DFT results

rock salt YBi (space group Fm-3m), (110) slab, 11.0 Å film
functional: PET-OMat-S (machine-learned potential)
surface formation energy: 0.9 J/m²

InGa<sub>3</sub>Se<sub>3</sub>S (space group P3m1), Sn<sub>Ga</sub> (next to 1 Ga and 3 S), 1 in 12
functional: LDA
remark: doubtful
total magnetic moment per cell: 0.001 μB
highest spin magnetic moment among all atomic sites: 0.000 μB

TiSnS<sub>4</sub> (space group P2/m)
functional: PBE+D3(BJ)
average interlayer spacing: 5.571 Å

GeSiO<sub>4</sub> (space group Pmn2<sub>1</sub>), (100) slab, 8.4 Å film
functional: rev-vdW-DF2
ionization potential: 7.1 eV

Zn2AsBr (space group R3m)
functional: PET-OMAD-S+D3(BJ) (machine-learned potential)
average volume per atom: 24 Å³ per atom

NaH (space group Fm-3m), (110) slab, 3.4 Å film
functional: GGA-PBE
electron affinity: 1.4 eV

Sn3Si3N8 (space group Pm), neutral Xe interstitial, 28-atom cell
functional: r²SCAN
maximum atomic displacement in the host lattice: 0.394 Å

RuNiAl<sub>2</sub> (space group P4/mmm)
functional: r²SCAN
remark: doubtful: it includes the strain energy of another functional's geometry
ΔH<sub>f</sub>: -0.7 eV/atom

InGaSSe (space group P-6m2), neutral S vacancy, 32-atom cell
functional: HSE
calculated occupied-unoccupied gap: 0.641 eV

ZnSiN2 (space group R3m)
functional: PET-OMAD-S (machine-learned potential)
softest optical mode frequency at q = 0 (negative if unstable): 177.6 cm⁻¹

RbLuSe<sub>2</sub> (space group R-3m)
functional: HSE06@PBE
calculated E<sub>gap</sub>: 2.9 eV

KHS (space group P2<sub>1</sub>/m)
functional: PBE+D3
remark: doubtful: it includes the strain energy of another functional's geometry
ΔH<sub>f</sub>: -0.9 eV/atom
measured: KHS (R-3m): formation enthalpy = -264 kJ/mol

Ba2ZrTiO6 (space group P4/mmm)
functional: SevenNet-l3i5 (machine-learned potential)
average volume per atom: 14 Å³ per atom

α-PbF2 (space group Pnma), (010) surface, 7.7 Å film
functional: HSE06@PBE
calculated E<sub>gap</sub>: 5.7 eV
measured: bulk PbF2 (CaF2 type, Fm-3m): band gap = 5.0 eV (approximate)

CoRu3Si8 (space group Pm-3m)
functional: LDA
DOS within ~0.4 eV of E<sub>F</sub>: 0.490 states/eV per atom
G<sub>Hill</sub>: 35.88 GPa
VRH Young's modulus: 101.3 GPa
largest normal-mode wavenumber at the simulation cell's Brillouin-zone center: 367.3 cm⁻¹

pyrite-type PdSe<sub>2</sub>, (001) slab, 6.2 Å film
functional: WC
remark: doubtful: it includes the strain energy of another functional's geometry
surface formation energy: 0.3 J/m²

β-quartz SiO<sub>2</sub>
functional: r²SCAN
remark: doubtful: it includes the strain energy of another functional's geometry
ΔH<sub>f</sub>: -3.0 eV/atom
measured: SiO2 (quartz, P3121): formation enthalpy = -209.9 kcal/mol (298 K)

LaNi<sub>2</sub>Si<sub>2</sub> (space group I4/mmm)
functional: SevenNet-0 (machine-learned potential)
ΔH<sub>f</sub>: -0.8 eV/atom

WMoSe<sub>2</sub>Te<sub>2</sub> (space group P3m1), Sc<sub>W</sub>, 1 in 4
functional: PBE+D3(BJ)
remark: doubtful: the moment doesn't fit the electron count, so bands are partly filled on this k-mesh
total magnetic moment per cell: 0.518 μB
highest spin magnetic moment among all atomic sites: 0.072 μB

Mo<sub>4</sub>Se<sub>3</sub>STe<sub>4</sub>, 2D sheet
functional: PBE0@PBE
remark: doubtful
ionization potential: 6.1 eV

FeB-type MnB (space group Pnma), (001) surface, 4.1 Å film
functional: GGA-PBE
remark: doubtful
DOS within ~0.2 eV of E<sub>F</sub>: 0.405 states/eV per atom
spin polarisation near the Fermi level: 38.49 %
highest spin magnetic moment among all atomic sites: 3.084 μB

Hf<sub>2</sub>PSeSCl, 2D sheet
functional: HSE
calculated E<sub>gap</sub>: 0.8 eV

SrSbBr (space group Fdd2), (100) slab, 6.2 Å film
functional: rSCAN
remark: doubtful: it includes the strain energy of another functional's geometry
surface formation energy: -0.4 J/m²

wurtzite AlAs (space group P63mc), (10-10) surface, 7.0 Å film
functional: PBE+D3(BJ)
ionization potential: 5.3 eV
measured: AlAs (F-43m): ionisation energy = 6 eV

Sb2Se2Te (space group R3m), sheet, 3 layers
functional: r²SCAN+rVV10
remark: doubtful: the gap is so narrow that the bands may be crossed or inverted
calculated E<sub>g</sub> (direct): 0.153 eV

Ti<sub>2</sub>CTe<sub>2</sub> (space group Fmmm)
functional: rev-vdW-DF2
average volume per atom: 22 Å³ per atom

Mg<sub>2</sub>Pt<sub>3</sub>O<sub>8</sub> (space group R-3m), (0001) slab, 4.8 Å film
functional: GGA-PBE
calculated E<sub>g</sub> (direct): 1.630 eV

Pb<sub>4</sub>Te<sub>3</sub>S (space group Pm-3m)
functional: MACE-MPA-0 (machine-learned potential)
G<sub>Hill</sub>: 19.94 GPa
VRH Young's modulus: 51.03 GPa
ν<sub>VRH</sub>: 0.280
speed of sound (longitudinal, polycrystalline): 2.918 km/s
S-wave velocity of the polycrystalline material: 1.614 km/s
Debye temperature (elastic): 165.7 K

Pb<sub>3</sub>STe<sub>2</sub> (space group P-3m1), (10-10) slab, 11.7 Å film
functional: GGA-PBE
surface formation energy: 0.3 J/m²

SnC (space group P63mc), neutral C vacancy (site 2 of 3), 36-atom cell
functional: GGA-PBEsol
remark: doubtful
total magnetic moment per cell: 0.117 μB
highest spin magnetic moment among all atomic sites: 0.010 μB

4H-GaSe, 2D sheet, 2 layers
functional: rev-vdW-DF2
electron affinity: 4.3 eV
measured: GaSe (phase not stated): electron affinity = 3.35 eV

marcasite-type FeP<sub>2</sub>, (010) slab, 14.0 Å film
functional: LDA
remark: doubtful: it includes the strain energy of another functional's geometry
surface formation energy: 2.2 J/m²